First-principles data

DFT (r2SCAN) predicts that TiCoGe [P-62m] has a G of 87 GPa and a Young's modulus (Y) of 222 GPa. DFT-PBE gives EuB6 [Pm-3m] a G of 105.4 GPa and a Young's modulus (Y) of 257 GPa. DFT (r2SCAN) predicts that Nb₂VGeB₄ [P-6m2] has a G of 145 GPa and a Young's modulus (Y) of 363 GPa. DFT (r2SCAN) predicts that VCr₃ [Fm-3m] has a G of 85 GPa and a Young's modulus (Y) of 205 GPa. r2SCAN+U predicts that NiMnAl₂O₆ [R3] has a G of 136.9 GPa and a Young's modulus (Y) of 344 GPa. r2SCAN+U gives chromium(III) fluoride [R-3c] a G of 46.8 GPa and a Young's modulus (Y) of 103 GPa. DFT-PBE gives La2MgCu2 [P4/mbm] a G of 16 GPa and a Young's modulus (Y) of 44 GPa. DFT (r2SCAN) predicts that Ca₆PbBiO₂ [Fm-3m] has a G of 38.2 GPa and a Young's modulus (Y) of 94 GPa. r2SCAN+rVV10 predicts that AgPb2BiSe4 [Cmmm] has a G of 24 GPa and a Young's modulus (Y) of 63 GPa. DFT (r2SCAN) gives ordered Mg₀.₅Cd₀.₅Pd [P4/mmm] (non-spin-polarized) a G of 45 GPa and a Young's modulus (Y) of 120 GPa. DFT (r2SCAN) predicts that Y₃Ni₂CuAl₃ [P-62m] has a G of 42 GPa and a Young's modulus (Y) of 110 GPa. DFT (r2SCAN) predicts that Ta6Ni7Ir2Pt5 [C2/m] has a G of 96 GPa and a Young's modulus (Y) of 256 GPa. DFT (r2SCAN) gives CrRh₂Te₄ [C2/m] a G of 35 GPa and a Young's modulus (Y) of 90 GPa. DFT (r2SCAN) predicts that YCo₂Si₂ [I4/mmm] has a G of 109 GPa. DFT (r2SCAN) predicts that Ni₂BeZn [Fm-3m] has a G of 54 GPa and a Young's modulus (Y) of 148 GPa. DFT (r2SCAN) gives Sm₂MnRu₂RhSi₄ [C222] a G of 93 GPa and a Young's modulus (Y) of 230 GPa. DFT (r2SCAN) predicts that CrB-type niobium monoboride has a G of 210 GPa and a Young's modulus (Y) of 502 GPa. DFT (r2SCAN) predicts that GdReOs [Cmcm] has a G of 51.3 GPa and a Young's modulus (Y) of 142 GPa. r2SCAN+U gives NaMnSi2O6 [C2/c] a G of 70 GPa and a Young's modulus (Y) of 177 GPa. DFT (r2SCAN) gives half-Heusler ZrIrAs a G of 68 GPa and a Young's modulus (Y) of 179 GPa. DFT (r2SCAN) gives LiCoBe₄ [F-43m] (non-spin-polarized) a G of 62 GPa and a Young's modulus (Y) of 158 GPa. r2SCAN+rVV10 gives C3Sb [P-3m1] a G of 50 GPa and a Young's modulus (Y) of 121 GPa. DFT (r2SCAN) gives gallium phosphate [I-4] a G of 20 GPa and a Young's modulus (Y) of 48 GPa. DFT-PBE gives VOs [Pm-3m] a G of 116 GPa and a Young's modulus (Y) of 307 GPa. r2SCAN+rVV10 gives HfTi₂N₃Cl₃ [Pmmn] a G of 35 GPa and a Young's modulus (Y) of 85 GPa. DFT (r2SCAN) predicts that LaEu₂UN₄ [Fmm2] has a G of 61 GPa and a Young's modulus (Y) of 157 GPa. DFT-PBE predicts that RuBe₂ [P-62m] has a G of 125 GPa and a Young's modulus (Y) of 309 GPa. DFT (r2SCAN) gives GdNiAl [P-62m] a G of 39 GPa and a Young's modulus (Y) of 102 GPa. r2SCAN+rVV10 gives ThSeS [P2₁/m] a G of 45 GPa and a Young's modulus (Y) of 118 GPa. r2SCAN+U predicts that monoclinic double perovskite Lu₂NiMnO₆ has a G of 96 GPa and a Young's modulus (Y) of 248 GPa. DFT-PBE predicts that Zr₂BS MAX phase has a G of 101.5 GPa and a Young's modulus (Y) of 246 GPa. DFT (r2SCAN) predicts that YCoGa₅ [P4/mmm] has a G of 61 GPa and a Young's modulus (Y) of 152 GPa.